With r2SCAN+rVV10, we obtain for Mo(CO)6 adsorbed on low-cristobalite SiO2(101) with a surface Si–CH3 density of 4.9 nm⁻² (intact molecule, surface coverage 0.61 nm^-2) a deformation energy of the surface of 0.05 eV, a deformation energy of the adsorbate of 0.01 eV, an interaction energy of the deformed adsorbate and surface of -0.44 eV and a nonlocal dispersion term of the adsorption energy of -0.38 eV.